compound  symmetry  case  theory  a-axis lattice constant [Å]  lattice parameter b [Å]  unit-cell edge length c [Å]  average nearest-neighbor distance at the doped site [Å]  per-atom volume change ΔV/V0 [%]
orthorhombic Cu1 Rb1 S3 U1  Cmcm  substitutional phosphorus impurity at the sulfur site (5-fold site), substitution level 1/18  DFT-PBEsol  3.898  14.50  10.10  2.285  0.124